crystal; space group; case; theory; calculated bandgap energy [eV]; expt.
Ba3Al2TiO8; Cm; -; WC; 2.30; -
SnSi2; C2/m, monoclinic; with the lattice vectors of GeSi2; GGA-PBEsol; 0.00; -
quartz (silica); P3_121, trigonal; +0.75% isotropic strain within the (0001) plane; HSE06+D3(BJ); 7.39; unstrained SiO2 (α-quartz, P3121): band gap = 8.9 eV
TiSi2GeO8; P-1; -; GW (G₀W₀@PBE); 3.84; -